DFT results

We ran rev-vdW-DF2 on subsurface interstitial O under the Ru(10-11) surface (1.5 O atoms/nm², most stable site up to 2.15 Å deep) and found that its O vib. freq. (fixed host, min. of 3 modes) is 453 cm-1, its second lowest of the three O normal-mode frequencies in a rigid host is 534 cm-1 and its highest of the three vibrational frequencies of O (host atoms fixed) is 642 cm-1.
We ran rev-vdW-DF2 on surface-bound atomic oxygen on iridium (111) (9 O* per cell, areal density 15.5 nm⁻², weakest-binding O at its minimum-energy site, other O* staying adsorbed) (remark: metastable, as a structure with a displaced host atom lies lower) and found that its O vib. freq. (fixed host, min. of 3 modes) is 450 cm-1, its second lowest of the three O normal-mode frequencies in a rigid host is 451 cm-1 and its highest of the three vibrational frequencies of O (host atoms fixed) is 496 cm-1.